Computed values

* InGaSeS (P21), SL with (m, n) = (2, 2): DFT (PBE) (remark: doubtful: it includes the strain energy of another functional's geometry) enthalpy of formation -0.47 eV per atom
* PdPtBiSn (P-6m2), SL with (m, n) = (2, 2): PET-OMAD-S (machine-learned potential) incompressibility 113 GPa
* Co2Ir2NiCu3 (P2), 1 + 1 superlattice: DFT (r2SCAN) density of electronic states g(E) within roughly 0.4 eV on either side of the Fermi level 0.784 states/eV per atom, near-E_F spin polarization -49.68 %, largest atomic spin magnetic moment 2.142 μ_B
* BiSbSe3, sheet, two layers, turned 180°, Se over Se: SevenNet-l3i5+D3(BJ) (machine-learned potential) interlayer binding energy of the bilayer 0.201 J/m²